{"compound": "an intermediate of the gas-phase ligand exchange Rh(EtCp)(chd) + AlCl3 → Rh(chd)Cl + Al(EtCp)Cl2", "system": "singlet, with both the old and the new bonds; chd: 1,3-cyclohexadiene", "method": "ωB97X-D3(BJ)", "relative entropy at 298 K and 1 bar (vs. separated reactants) [J/(mol K)]": -184.7, "length of the additional Rh-Cl bond between the two reactants [Å]": 2.58, "Mayer bond order for the additional inter-reactant Rh-Cl bond": 0.38, "net charge of the first reactant fragment from Hirshfeld population analysis [e]": 0.21}
{"compound": "AlN", "system": "Ti substituting for Al neighboring Mg substituting for Al, charge -1, spin 1/2, about Cs symmetry, nucleus: Ti with 4 N at 1.90 to 2.09 Å, part of the defect and with the most spin", "method": "r2SCAN on HSE06 geometries", "remark": "transition-metal guests' couplings missed their lab check; much of the isotropic part may be the PAW potential's error; the orbital term is left out, and may be large; in a test radical the isotropic part was over 25% off the all-electron value", "A_iso(⁴⁷Ti) [MHz]": 25.2}